First-principles data

Calculations on Co2CrI6 (Pnnm, #58) with r2SCAN+U+rVV10 yield a density of 5.39 g/cm³ and an energy above competing phases of 78 meV/atom.
With r2SCAN+U, we obtain for SrCoGe2O6 (R-3) a density of 4.86 g/cm³ and an energy above competing phases of 48 meV/atom.
With r2SCAN+U, we obtain for KGe2V3O9 (Cmcm) a density of 3.91 g/cm³ and an energy above competing phases of -12 meV/atom.
Calculations on TlHgAuTe2 (Pnma) with r2SCAN+rVV10 yield a density of 9.68 g/cm³, an energy above competing phases of 54 meV/atom and a cohesive energy of 2.53 eV/atom.